Simulation summary

- Si(100)-(2×1) with one Si–OH and one Si–H per dimer and all Si–OH sites along the same edge of the row, reaction O-H* + Ru(tmm)(CO)3 → O-Ru(CO)3(tmm·H)* (Ru(tmm)(CO)3 = tricarbonyl(trimethylenemethane)ruthenium) at a full inhibitor layer of (dimethylamino)trimethylsilane (bound by SiMe3(NMe2) + H* → SiC3H9* + C2H7N; 3.4 per nm²), less one molecule per cell,, lateral cell area: 1.18 nm²: r2SCAN+rVV10 (remark: not checked against measurements) transition-state energy (relative to the separated reactants) 0.88 eV, activation barrier (from the adsorbed state) 1.63 eV, shift of the transition-state energy by the inhibitor (inhibited less uninhibited surface, each at its best site) 0.42 eV, reaction energy (from the separated reactants to the adsorbed products) 0.12 eV
- (0001) face of ruthenium with atomic oxygen adsorbed in one of every four hcp hollows (2×2 periodicity), reaction Ru(EtCp)2 → C14H17Ru* + H* (by C-H scission, with the H going to the surface's O; Ru(EtCp)2 = bis(ethylcyclopentadienyl)ruthenium) at a full inhibitor layer of aniline (bound by aniline → C6H6N* + ½ H2; 4.0 per nm²), less one molecule per cell,, lateral cell area: 1.76 nm²: optB88-vdW//r2SCAN+rVV10 (remark: not checked against measurements) reaction energy (from the separated reactants to the adsorbed products) -0.03 eV
- clean (100) surface of TiN, reaction [C6H4N3]* + Mo(CO)6 → [C6H4N3]Mo(CO)5* + CO at a full inhibitor layer of benzotriazole (bound by benzotriazole → C6H4N3* + ½ H2; 5.0 per nm²), surface cell area 1.78 nm², p = 10 Pa: transition-state theory on rev-vdW-DF2//r2SCAN+rVV10 (remark: not checked against measurements; from a constrained structure, not a true saddle; the final products' energy is unknown; with estimated vibrations) log10 of the net rate per site in s⁻¹, ignoring competing reactions (150 °C) -78.2, log10 of the net rate per site in s⁻¹, ignoring competing reactions (250 °C) -63.6, log10 of the net rate per site in s⁻¹, ignoring competing reactions (350 °C) -53.7
- amorphous SiO₂ with Si-bound CH₃ groups at an areal density of 4.1 nm⁻², (1-ethyl-1,4-cyclohexadiene)(ethylbenzene)ruthenium adsorbed, surface cell area 1.45 nm², p = 10 Pa: transition-state theory on rev-vdW-DF2//r2SCAN+rVV10 (remark: not checked against measurements; one patch of a glass that a learned potential made; the slab may have a lower form) log10 of the equilibrium fractional coverage by the intact molecule, ignoring reactions (250 °C) -8.9